SOGGA gives CaMg3 [P63/mmc] a density of electronic states g(E) within roughly 0.4 eV on either side of the Fermi level of 0.605 states/eV per atom.

HSE06 hybrid DFT gives a neutral Si vacancy (6-fold site) in Pt2PdSi4 [R-3m] (28-atom cell) a density of electronic states g(E) within roughly 0.4 eV on either side of the Fermi level of 0.255 states/eV per atom.

HISS gives Sn substituting for Ge in Y4Ir7Ge6 [Im-3m] (16.7% Sn) a density of electronic states g(E) within roughly 0.4 eV on either side of the Fermi level of 0.262 states/eV per atom.

HSEsol gives Pt substituting for Ta (site 3 of 3) in TaSe2 [P-6m2] (6.25% Pt) (remark: doubtful: the cells may differ in a second way, such as a distortion that only some of them made, so their differences needn't come from the stated change) a density of electronic states g(E) within roughly 0.4 eV on either side of the Fermi level of 0.391 states/eV per atom.

DFT-LDA gives tetragonal Hf-Pd-Sn compound HfPd9Sn2 [#123] a density of electronic states g(E) within roughly 0.4 eV on either side of the Fermi level of 0.270 states/eV per atom.

rVV10 predicts that Mo substituting for Ta in TaS2 [R-3m] (1 in 8) has a density of electronic states g(E) within roughly 0.4 eV on either side of the Fermi level of 0.510 states/eV per atom.

HSE06 hybrid DFT predicts that tetragonal Hf5Te4 (hafnium telluride) [#87] has a density of electronic states g(E) within roughly 0.4 eV on either side of the Fermi level of 0.443 states/eV per atom.

r2SCAN meta-GGA predicts that SrCaAu2Ga2 [C2/m] has a density of electronic states g(E) within roughly 0.4 eV on either side of the Fermi level of 0.504 states/eV per atom.

HSE06 hybrid DFT predicts that substitutional Fe on the Pt site in L12 Pt3In (1 in 24) has a density of electronic states g(E) within roughly 0.4 eV on either side of the Fermi level of 0.414 states/eV per atom, a spin polarization P close to the Fermi level of -13.36 %, a total spin moment ms of the cell of 6.777 μB and a highest spin moment of any atom of 3.808 μB.

HSE06 hybrid DFT predicts that substitutional Mg on the Zn site (site 3 of 3) in monoclinic Y-Zn compound YZn12 [#12] (1 in 24) has a density of electronic states g(E) within roughly 0.4 eV on either side of the Fermi level of 0.198 states/eV per atom.

HSE06 hybrid DFT predicts that Pt substituting for Ru in BaRu4Sb12 [Im-3] (1 in 8) has a density of electronic states g(E) within roughly 0.4 eV on either side of the Fermi level of 0.304 states/eV per atom.

HSE03 predicts that neutral antisite Sn on the Si sublattice (site 7 of 7) in triclinic Sn8Si7C [#1] (32-atom cell) has a density of electronic states g(E) within roughly 0.4 eV on either side of the Fermi level of 0.109 states/eV per atom.